DFT results

MACE-MPA-0 (machine-learned potential) gives Bi1 Sb1 Se3 (space group Pm, no. 6) an energy relative to the P21/m order of -2.869 meV/atom.
r²SCAN gives P1 Sn1 Te3 (space group Pm, no. 6) (ordered, space group Pm, 67% unlike pairs) (remark: doubtful) an energy relative to the P21/m order of 19.09 meV/atom.
RPA@r2SCAN gives Cl1 Sb1 Se1 (space group Pm, no. 6) (remark: doubtful: it includes the strain energy of another functional's geometry) an energy relative to the P21/m order of 136.6 meV/atom.
HSE06 gives As1 Sb1 Te3 (space group Pm, no. 6) (ordered, space group Pm, 67% unlike pairs) (remark: doubtful: it includes the strain energy of another functional's geometry) an energy relative to the P21/m order of -1.478 meV/atom.